First-principles data

ordered Mg0.5Zn0.5O (space group R-3m, No. 166), with the lattice vectors of MgMnO2 by PBE → average nearest-neighbour interatomic distance 2.172 angstrom, mean distance between the zinc site and the 6 closest atoms 2.208 angstrom
Co3NiGe4 (space group R3, No. 146), +1.6% (0001) biaxial strain, out-of-plane dimension fixed by PBEsol → average nearest-neighbour interatomic distance 2.378 angstrom, minimum first-shell distance around Co 2.374 angstrom, longest Co bond length in the first coordination shell 2.896 angstrom
Li2GeO3 (space group Cmc21, No. 36), +1% (010) biaxial strain, out-of-plane dimension fixed by PBE → average nearest-neighbour interatomic distance 1.832 angstrom, minimum first-shell distance around O 1.740 angstrom, longest O bond length in the first coordination shell 1.981 angstrom
CsCu2Cl3 (space group Cmcm), +4.5% biaxial strain in the (001) plane, other dimensions held by r2SCAN → average nearest-neighbour interatomic distance 2.538 angstrom, minimum first-shell distance around Cs 3.617 angstrom, longest Cs bond length in the first coordination shell 3.678 angstrom
LaIr3B2 (space group P6/mmm, No. 191) by r2SCAN (remark: doubtful) → average nearest-neighbour interatomic distance 2.382 angstrom
Nb2V2CN3 (space group Cm, No. 8), -3% [001] uniaxial strain, lateral dimensions fixed by PBE → average nearest-neighbour interatomic distance 2.038 angstrom, minimum first-shell distance around Nb 2.041 angstrom, longest Nb bond length in the first coordination shell 2.213 angstrom
SnAs2S2Te2 (space group I-4m2, No. 119), with the lattice vectors of SnSb2S2Te2 by PBE → average nearest-neighbour interatomic distance 2.785 angstrom, mean distance between the arsenic site and the 6 closest atoms 2.934 angstrom
ordered W0.5Mo0.5GeSi (space group Cmmm, No. 65), [100], [010] shear strain component = +2.25% by PBE → average nearest-neighbour interatomic distance 2.635 angstrom, minimum first-shell distance around Mo 2.641 angstrom, longest Mo bond length in the first coordination shell 2.740 angstrom
WReS3Se, two-dimensional crystal by PBE → average nearest-neighbour interatomic distance 2.420 angstrom, thickness t measured between outermost atomic centres 3.434 angstrom, lattice parameter a 3.184 angstrom, cell parameter along the b axis 5.559 angstrom, mean distance between the tungsten site and the 6 closest atoms 2.473 angstrom
NbMo2CrN4 (space group P2/m, No. 10), +2.25% [100] uniaxial strain, lateral dimensions fixed by PBEsol → average nearest-neighbour interatomic distance 2.129 angstrom, minimum first-shell distance around Mo 2.139 angstrom, longest Mo bond length in the first coordination shell 2.217 angstrom
YScInN3 (space group P3m1, No. 156), -2.4% (11-20) biaxial strain, out-of-plane dimension fixed by PBEsol → average nearest-neighbour interatomic distance 2.247 angstrom, minimum first-shell distance around In 2.263 angstrom, longest In bond length in the first coordination shell 2.327 angstrom
B2 MgSc (space group Pm-3m, No. 221), +2% [110] uniaxial strain, lateral dimensions fixed by r2SCAN → average nearest-neighbour interatomic distance 3.116 angstrom, minimum first-shell distance around Sc 3.116 angstrom, longest Sc bond length in the first coordination shell 3.158 angstrom